r2SCAN run on Fe₃Co (space group P4/mmm) finished: mean ε2 of the transitions between bands from 800 to 2500 nm = 24.6, mean absorption of a small sphere in water from 700 to 1350 nm = 5.8 μm² per μm³, mean absorption of a small sphere in water from 400 to 700 nm = 13.8 μm² per μm³
r2SCAN run on LaCu3S3 (space group R-3) finished: bulk modulus = 79 GPa
r2SCAN run on Ca₃Cu₄Sn₄ (space group Immm) finished: density = 5.99 g/cm³, energy above competing phases = 39 meV/atom, cohesive energy = 3.56 eV/atom, states at Fermi level = 0.46 per eV per atom
r2SCAN run on Cu₆Ag (space group Immm) finished: density = 9.41 g/cm³, energy above competing phases = 57 meV/atom, cohesive energy = 3.69 eV/atom, states at Fermi level = 0.30 per eV per atom
an independent-particle absorption spectrum (r²SCAN, shifted to HSE06's gap) run on spinel ZnGa₂O₄, gap: HSE06, wavelength: 589, thickness: 500 finished: calculated height of the onset of absorption above the band gap = 0.21 eV, refractive index at 589 nm = 1.90, birefringence at 589 nm = 0.000; vs experiment: refractive index = 1.948 (spinel, single crystal, at 600 nm, ellipsometry)
r²SCAN+rVV10 run on W₂Si (space group Fddd), (101) surface finished: work function = 4.68 eV
r²SCAN+rVV10 run on SbAs₃Te₆ (space group P2₁/m) finished: volume = 31.3 Å³/atom
r2SCAN run on YThN₂ (space group P4/mmm) finished: plasma energy in r2SCAN = 5.53 eV, resistivity at 300 K of a square wire 8 nm wide in r2SCAN = 27.4 μΩ cm, phonon-limited resistivity at 77 K by Ziman's formula in r2SCAN = 0.97 μΩ cm, Drude lifetime of the electrons at 300 K in r2SCAN = 12.2 fs, rise of the phonon-limited resistivity with temperature at 300 K in r2SCAN = 0.436 % per K, ratio of the highest to the lowest resistivity by direction in r2SCAN = 1.06